DFT results

orthorhombic CaVO3 (Pnma), Na substituting for Ca, 1 in 8 / r²SCAN / D(E) averaged from about 0.4 eV below to about 0.4 eV above EF: 0.352 states/eV per atom
Y2Cu3Zn4Al (P-4m2), Si substituting for Al, 1 in 4 / HSE06 / D(E) averaged from about 0.4 eV below to about 0.4 eV above EF: 0.426 states/eV per atom